According to r2SCAN, Cr substituting for Zr in reidite (ZrSiO4) [I41/a] (1 in 8) has an a-axis length of 4.718 Å, a cell length c of 10.52 Å, a mean dopant–neighbour distance over the 8 closest atoms of 2.164 Å and a volume change per atom of -1.025 %.
According to PBEsol, a neutral missing In atom (site 3 of 3) in InAlP2 [Pmm2] (24-atom cell) has a mean outward displacement of first-shell atoms from the defect site of -0.143 Å and a maximum host-atom displacement of 0.144 Å.
According to r2SCAN, a (010)-oriented surface of dicalcium manganate [Pbam] (9.2 Å film) has a surface energy of 1.77 J m-2.
At the PBEsol level, a (100)-oriented surface of Cd3Zn2SeTe4 [I-4m2] (4.4 Å film) shows an electron affinity χ of 3.66 eV.
According to r2SCAN+rVV10, NbMo3Se6Te2 [P3m1] has an a-axis length of 3.403 Å and a cell length c of 26.57 Å.
According to PBEsol, a (010)-oriented surface of Sr5N2S2 [C2/m] (7.3 Å film) has a calculated band gap E_g of 0.62 eV.
At the r2SCAN level, YPt2Cu [I4/mmm] shows a calculated band gap E_g of 0.00 eV.
At the PET-OMat-S+D3(BJ) (machine-learned potential) level, a (11-20)-oriented surface of KCuTe [P6_3/mmc] (8.8 Å film) shows a surface energy of 0.54 J m-2.
At the N12 level, chalcopyrite ZnGeAs2 [I-42d] shows a calculated largest energy gap near the Fermi level of 0.207 eV and a calculated energy gap between occupied and unoccupied states of 0.207 eV. Experiment gives ZnGeAs2 (I-42d) a band gap of 1.16 eV (chalcopyrite).
At the HISS level, YbMn2Ge2 [I4/mmm] shows a calculated band gap E_g of 0.00 eV.
At the rev-vdW-DF2 level, Nb substituting for Ti in titanium monosilicide [Cmmm] (1 in 16) (remark: doubtful: it includes the strain energy of another functional's geometry) shows an energy of substitution of 0.45 eV.
According to r2SCAN+SOC, a two-dimensional structure of TaMo3S4Se4 [Pm] (2 layers) has a DOS near E_F (about ±0.2 eV) of 0.265 states/eV per atom.